## GeSe₂ (amorphous), reaction Ge-Se + NH3 → Ge-NH2 + H-Se of one molecule with one Ge-Se bond, single typical site: bond length 2.4 Å, Ge under attack with 4 Se neighbors, departing Se with 2 Ge neighbors and a bond angle of 101°
transition-state theory on r²SCAN+rVV10 results
remark: not checked against measurements; a learned potential made the glass; the highest of 2 saddles; a higher saddle may lie on the way; no tunnelling or back reaction
decadic logarithm of the kinetic prefactor in s⁻¹ with the zero-point vibrational term at 900 °C: 13.4

## amorphous La2Si2O7, reaction La-O + CH3OH → La-OCH3 + H-O of one molecule with one La-O bond, at one 2.74 Å bond picked as typical, with the attacked La bonded to 7 O, and the leaving O to 4 La at angles of 94°, 105° and 133° to the bond
transition-state theory on r²SCAN+rVV10 results
remark: not checked against measurements; a learned potential made the glass; other bonds change too; no tunnelling or back reaction
decadic logarithm of the kinetic prefactor in s⁻¹ with the zero-point vibrational term at 25 °C: 12.8
decadic logarithm of the kinetic prefactor in s⁻¹ with the zero-point vibrational term at 400 °C: 13.1
decadic logarithm of the kinetic prefactor in s⁻¹ with the zero-point vibrational term at 900 °C: 13.2

## porous OSG (SiCOH) network of composition Si₂₇C₁₈O₄₅H₅₄ with three Si atoms for every two methyl groups, reaction Si-CH3 + CH3OH → Si-OCH3 + CH4 of one molecule with one Si-CH3 bond, site selected for a low-lying product state, Si–C distance 1.85 Å, first shell of 3 O and 1 C for the attacked Si, 3 H and 1 Si for the leaving C, Si–C–neighbor angles 111°, 111°, 112°
transition-state theory on r²SCAN+rVV10 results
remark: not checked against measurements; the glass is a bond-switching model; no tunnelling or back reaction
decadic logarithm of the kinetic prefactor in s⁻¹ with the zero-point vibrational term at 25 °C: 13.0
log10 rate coefficient (s⁻¹, molecule already at the bond, 400 °C): -4.7
log₁₀ of the pseudo-first-order rate constant per bond in s⁻¹, in equilibrium with gas at 1 bar and 400 °C: -8.9
decadic logarithm of the kinetic prefactor in s⁻¹ with the zero-point vibrational term at 400 °C: 11.8
log10 rate coefficient (s⁻¹, molecule already at the bond, 900 °C): 2.0
log₁₀ of the pseudo-first-order rate constant per bond in s⁻¹, in equilibrium with gas at 1 bar and 900 °C: -3.1

## amorphous fluorinated silicon oxide (SiOF) with 7 at.% fluorine (simulation cell Si₃₆F₈O₆₈), reaction Si-O + HBr → Si-Br + H-O of one molecule with one Si-O bond, at one 1.59 Å bond picked as typical, with the attacked Si bonded to 1 F and 3 O, and the leaving O to 2 Si at an angle of 153° to the bond
transition-state theory on r²SCAN+rVV10 results
remark: not checked against measurements; the glass is a bond-switching model; the attacked bond doesn't fully break; no tunnelling or back reaction
decadic logarithm of the kinetic prefactor in s⁻¹ with the zero-point vibrational term at 900 °C: 11.8

## Si₄O₅N₂ (amorphous), reaction Si-O + H2 → Si-H + H-O of one molecule with one Si-O bond, attack on Si bonded to 3 O and 1 N, cleaving one typical 1.62 Å bond to O that bridges 2 Si at 124°
transition-state theory on r²SCAN+rVV10 results
remark: not checked against measurements; a learned potential made the glass; the attacked bond doesn't fully break; no tunnelling or back reaction
decadic logarithm of the kinetic prefactor in s⁻¹ with the zero-point vibrational term at 900 °C: 10.0

## boron-doped amorphous silica (4 B per 15 Si, Si₃₀B₈O₇₂ supercell), reaction Si-O + NH3 → Si-NH2 + H-O of one molecule with one Si-O bond, single site chosen for low TS energy, bond length: 1.62 Å, attacked Si coordination: 4 O, leaving O coordination: 1 B + 1 Si, bond angle at that O: 126°
transition-state theory on r²SCAN+rVV10 results
remark: not checked against measurements; the glass is a bond-switching model; the highest of 2 saddles; rough, as the saddle's unstable mode wasn't resolved; a higher saddle may lie on the way; no tunnelling or back reaction
decadic logarithm of the kinetic prefactor in s⁻¹ with the zero-point vibrational term at 900 °C: 11.2

## In₂O₃ (amorphous), reaction In-O + H2S → In-SH + H-O of one molecule with one In-O bond, for one 2.1 Å bond chosen as representative, with 5 O around the In under attack and 4 In around the leaving O, at 99°, 106° and 126° to the bond
transition-state theory on r²SCAN+rVV10 results
remark: not checked against measurements; a learned potential made the glass; other bonds change too; no tunnelling or back reaction
decadic logarithm of the kinetic prefactor in s⁻¹ with the zero-point vibrational term at 25 °C: 13.7
decadic logarithm of the kinetic prefactor in s⁻¹ with the zero-point vibrational term at 400 °C: 13.4
decadic logarithm of the kinetic prefactor in s⁻¹ with the zero-point vibrational term at 900 °C: 13.3

## normal-density amorphous SiO₂ generated by bond switching, reaction Si-O + HCl → Si-Cl + H-O of one molecule with one Si-O bond, single typical site: bond length 1.61 Å, Si under attack with 4 O neighbors, departing O with 2 Si neighbors and a bond angle of 146°
transition-state theory on r²SCAN+rVV10 results
remark: not checked against measurements; the glass is a bond-switching model; the attacked bond doesn't fully break; no tunnelling or back reaction
decadic logarithm of the kinetic prefactor in s⁻¹ with the zero-point vibrational term at 900 °C: 12.3

## non-crystalline SiOCN with 11 atom % H (represented by Si₄₀O₄₀N₁₈C₁₀H₁₄), reaction Si-O + H2S → Si-SH + H-O of one molecule with one Si-O bond, for one 1.63 Å Si–O bond chosen for its low-energy transition state, attacked Si coordinated by 4 O, leaving O by 2 Si, Si–O–Si angle 156°
transition-state theory on r²SCAN+rVV10 results
remark: not checked against measurements; the glass is a bond-switching model; no tunnelling or back reaction
decadic logarithm of the kinetic prefactor in s⁻¹ with the zero-point vibrational term at 25 °C: 10.8
log10 rate coefficient (s⁻¹, molecule already at the bond, 400 °C): -1.2
log₁₀ of the pseudo-first-order rate constant per bond in s⁻¹, in equilibrium with gas at 1 bar and 400 °C: -3.0
decadic logarithm of the kinetic prefactor in s⁻¹ with the zero-point vibrational term at 400 °C: 10.4
log10 rate coefficient (s⁻¹, molecule already at the bond, 900 °C): 3.6
log₁₀ of the pseudo-first-order rate constant per bond in s⁻¹, in equilibrium with gas at 1 bar and 900 °C: 0.5

## sp²-bonded amorphous phase of BN, reaction B-N + H2S → B-SH + H-N of one molecule with one B-N bond, scission of a representative 1.46 Å bond, with 3 N around the attacked boron and 3 B around the leaving nitrogen, whose other bonds lie 121° and 129° from it
transition-state theory on r²SCAN+rVV10 results
remark: not checked against measurements; the glass is a bond-switching model; no tunnelling or back reaction
decadic logarithm of the kinetic prefactor in s⁻¹ with the zero-point vibrational term at 25 °C: 12.9
log10 rate coefficient (s⁻¹, molecule already at the bond, 400 °C): -1.5
log₁₀ of the pseudo-first-order rate constant per bond in s⁻¹, in equilibrium with gas at 1 bar and 400 °C: -5.3
decadic logarithm of the kinetic prefactor in s⁻¹ with the zero-point vibrational term at 400 °C: 12.2
log10 rate coefficient (s⁻¹, molecule already at the bond, 900 °C): 4.1
log₁₀ of the pseudo-first-order rate constant per bond in s⁻¹, in equilibrium with gas at 1 bar and 900 °C: -0.8

## glassy SiO_x at x = 1.75 (Si₄₀O₇₀ structural model), reaction Si-O + HBr → Si-Br + H-O of one molecule with one Si-O bond, single 1.65 Å Si-O bond singled out for a low TS, attacked Si center bearing 3 O and 1 Si, outgoing O attached to 2 Si with its other bond 135° from the one that breaks
transition-state theory on r²SCAN+rVV10 results
remark: not checked against measurements; the glass is a bond-switching model; rough, as the saddle's unstable mode wasn't resolved; no tunnelling or back reaction
decadic logarithm of the kinetic prefactor in s⁻¹ with the zero-point vibrational term at 25 °C: 10.9
log10 rate coefficient (s⁻¹, molecule already at the bond, 400 °C): 8.0
log₁₀ of the pseudo-first-order rate constant per bond in s⁻¹, in equilibrium with gas at 1 bar and 400 °C: 1.7
decadic logarithm of the kinetic prefactor in s⁻¹ with the zero-point vibrational term at 400 °C: 11.6
log10 rate coefficient (s⁻¹, molecule already at the bond, 900 °C): 9.8
log₁₀ of the pseudo-first-order rate constant per bond in s⁻¹, in equilibrium with gas at 1 bar and 900 °C: 3.2

## ZnSnO₃ (amorphous), reaction Zn-O + NH3 → Zn-NH2 + H-O of one molecule with one Zn-O bond, attack at the Zn of one ZnO4 unit, on a typical 2.09 Å bond whose leaving O is linked to 2 Sn and 1 Zn at 95° and 140° to it
transition-state theory on r²SCAN+rVV10 results
remark: not checked against measurements; a learned potential made the glass; other bonds change too; no tunnelling or back reaction
decadic logarithm of the kinetic prefactor in s⁻¹ with the zero-point vibrational term at 25 °C: 15.5
decadic logarithm of the kinetic prefactor in s⁻¹ with the zero-point vibrational term at 400 °C: 14.2
decadic logarithm of the kinetic prefactor in s⁻¹ with the zero-point vibrational term at 900 °C: 13.9